- 2-atom Re nanocluster on the (101) face of α-cristobalite SiO2 carrying 2.4 Me3SiO groups/nm² and 2.4 OH groups/nm², putative global minimum, unreacted with the surface: PBEsol (remark: the same calculation in r2SCAN+rVV10 missed its lab check; may include a change of the surface itself; an atom lies within the surface; rests on an intact structure that is metastable against reacting with the surface) formation energy per atom relative to the bulk metal 5.84 eV, energy released per atom on forming the adsorbed cluster from free gas-phase atoms (positive if exothermic) 2.94 eV
- Nb_3 on clean rutile TiO2(110), putative global minimum, unreacted with the surface: rev-vdW-DF2 (remark: the same calculation in r2SCAN+rVV10 missed its lab check; rests on an intact structure that is metastable against reacting with the surface; depends on the slab's thickness) formation energy per atom relative to the bulk metal 1.68 eV
- Ni6 adsorbed on clean wurtzite ZnO(10-10), putative global minimum, unreacted with the surface: PBEsol (remark: the same calculation in r2SCAN+rVV10 missed its lab check) formation energy per atom relative to the bulk metal 1.55 eV, energy released per atom on forming the adsorbed cluster from free gas-phase atoms (positive if exothermic) 3.91 eV, dissociation energy into adsorbed 4-atom and 2-atom clusters 1.91 eV